| Crystal | Symmetry | Theory | Formation energy [eV/atom] | experiment |
|---|---|---|---|---|
| Be3 Ni2 Y1 | P6/mmm, #191 | r2SCAN+rVV10 | -0.32 | - |
| Au2 Ba1 P4 | Fddd, #70 | r2SCAN+rVV10 | -0.57 | - |
| Ca1 O5 Te2 | Fmm2, #42 | r2SCAN+rVV10 | -1.68 | - |
| LiGaH4 | I41 | r2SCAN meta-GGA | -0.12 | - |
| Rb2PbCr2O8 | R-3m | r2SCAN+rVV10 | -2.02 | - |
| Cl7 Cs3 Mg2 | I4/mmm, #139 | r2SCAN+rVV10 | -2.35 | - |
| AlI2Br | C2/m | r2SCAN+rVV10 | -0.89 | - |
| tetragonal trisodium phosphate | - | r2SCAN meta-GGA | -2.34 | formation enthalpy -1917 kJ/mol, or -2.484 eV/atom (tetragonal, 298 K) |
| Ag1 F5 Se1 | P4, #75 | rev-vdW-DF2 | -1.48 | - |
| Al2 Ga2 Na1 | P-3m1, #164 | r2SCAN meta-GGA | 0.06 | - |
| F6 Hf1 Zn1 | Fm-3m, #225 | r2SCAN meta-GGA | -3.50 | - |
| P2 Rb1 Rh2 | I4/mmm, #139 | r2SCAN meta-GGA | -0.85 | - |
| Cs1 Na1 O3 Ti1 | I4mm, #107 | r2SCAN meta-GGA | -2.51 | - |
| KSnF3 | Pmmn | r2SCAN+rVV10 | -2.74 | - |
| Ga1 Ir1 Li1 Pt1 | F-43m, #216 | DFT (PBEsol) | -0.54 | - |
| As1 Mg1 | F-43m, #216 | r2SCAN+rVV10 | -0.08 | - |
| LiAuSn | P63/mmc | r2SCAN meta-GGA | -0.43 | - |
| Ga8 K3 Zn1 | I-4m2, #119 | DFT (PBEsol) | -0.15 | - |
| CsIO2 | Amm2 | r2SCAN+rVV10 | -0.94 | - |
| H1 Na3 S1 | Pm-3m, #221 | rev-vdW-DF2 | -0.73 | - |
| allabogdanite (diiron phosphide) | - | r2SCAN meta-GGA | -0.32 | Fe2P (P-62m): formation enthalpy -38.5 kcal/mol, or -0.557 eV/atom (298 K) |
| VO2F | Cc | r2SCAN meta-GGA | -2.64 | - |
| Sc2RhBi | Fm-3m | r2SCAN meta-GGA | -0.59 | - |
| Al3 Ge1 Pt3 Rh1 | R3, #146 | DFT (PBE) | -0.84 | - |